Computed values

Within self-consistent phonons (a learned potential corrected by r²SCAN+rVV10, on DFT's structure as the potential relaxed it when warm), Na₂CdSnS₄ (I4̄) (temperature: 100) is found to have a static ω_min in the supercell (SCPH, r2SCAN-corrected ML potential, T = 100 K) of -15 cm⁻¹, a static-limit frequency of the lowest-lying mode that doubles the unit cell, from SCPH at 100 K with a machine-learned potential corrected to the r2SCAN level of -8 cm⁻¹, a static SCPH frequency of the lowest zone-center optical mode at 100 K using an r2SCAN-corrected MLIP of 75 cm⁻¹, a static frequency of the lowest zone-center optical phonon, if polar, at 100 K (SCPH, r2SCAN-corrected potential) of 75 cm⁻¹, an anharmonicity measure σ including zero-point motion at 100 K from SCPH with an r2SCAN-corrected potential of 0.22 and an equilibrium volume at 100 K (SCPH, r2SCAN-corrected MLIP) of 25.65 Å³ per atom.